Formula; Case; Method; Remark; Energy required to break the bond at T = 0 K [eV]
gas-phase dissociation SbCl3(SMe2) → SbCl2(SMe2) + Cl; -; ωB97M-V//ωB97X-D3(BJ); not checked against measurements; 3.41
gas-phase dissociation GaCl3(SMe2) → GaCl3 + Me2S; -; CCSD(T)//ωB97X-D3(BJ); not checked against measurements; 1.15
splitting of a free SiF3(OAc) molecule into neutral SiF2(OAc) and F fragments; -; CCSD(T)//ωB97X-D3(BJ); not checked against measurements; 7.06
gas-phase WCl4(OH) fragmentation yielding WCl4 and OH; -; CCSD(T)//ωB97X-D3(BJ); not checked against measurements; 3.54
gas-phase dissociation CoCp(CO)(NCMe) → CoCp(NCMe) + CO; NCMe: acetonitrile; ωB97M-V//ωB97X-D3(BJ); "not checked against measurements; the double hybrid and the other functionals disagree; a ground state's spin is unsure"; 0.74
gas-phase GeCl3(OSiH3) fragmentation yielding GeCl3 and SiH3O; -; CCSD(T)//ωB97X-D3(BJ); not checked against measurements; 4.53
gas-phase dissociation SiMe2Ph → SiMe2 + Ph; -; CCSD(T)//ωB97X-D3(BJ); not checked against measurements; 3.19
gas-phase dissociation Ni(allyl)(hfac) → Ni(allyl) + hfac; hfac: hexafluoroacetylacetonato; PBE0-D3(BJ)//ωB97X-D3(BJ); not checked against measurements; 4.83